First-principles data

open-framework Si (Si24) (Cmcm), -0.8% uniaxial strain along [010] | SevenNet-l3i5 (machine-learned potential) | energy relative to the unstrained cell: 0.536 meV/atom | uniaxial stress, positive in tension: -0.974 GPa
Al₂Cl₂IBr₃ (P1, triclinic) | HSE06+D3(BJ) | hole mass (harmonic mean over directions): 1.115 m_e | shear modulus (Hill average): 11.54 GPa | Young's modulus (Hill average): 29.25 GPa | highest zone-centre vibration of the computed cell: 405.5 cm⁻¹ | energy of mixing from AlClBr2 and AlClI2 in the P1 structure: 5.752 meV/atom | Poisson's ratio (Hill average): 0.267
BN (F-43m), -1.5% uniaxial strain along [111], other dimensions held | PBEsol+D3(BJ) | theoretical band gap: 4.28 eV [lab value: unstrained BN (zincblende, F-43m): band gap 6.4 eV (300 K, indirect)]
Sb₄AlP₄As (I-4m2, tetragonal) | PET-OMAD-S (machine-learned potential) | volume: 26.2 Å³/atom
CdSnGeZnSe₄ (Pm, monoclinic) | DFT (r2SCAN) | formation energy: -0.50 eV/atom
delafossite CuInO₂, under uniaxial strain of +0.75% in the [11-20] direction | HISS | theoretical smallest direct gap: 3.676 eV | energy relative to the unstrained cell: 0.390 meV/atom | uniaxial stress, positive in tension: 1.222 GPa
MgGa₂Se₃Te (P1, triclinic), under uniaxial strain of +0.75% in the [010] direction | DFT (r2SCAN) | longest distance from Se to its first shell of neighbours: 2.601 Å | mean transverse strain: -0.237 %
FrCsAgScCl₆ (F-43m, cubic) | DFT (PBEsol) | static dielectric constant: 9.8
SrPdP (P6₃/mmc, hexagonal) | r2SCAN+SOC | volume: 22.0 Å³/atom
SrMg4Ge3 (P4/mmm) | DFT (r2SCAN) | volume: 22.5 Å³/atom
Ca3As2P (P-62m) | DFT (r2SCAN) | formation energy: -1.29 eV/atom
Au₄SrAs₂ (R-3m, rhombohedral) | PBEsol+D3(BJ) | density of states within about 0.2 eV of the Fermi level: 0.225 states/eV per atom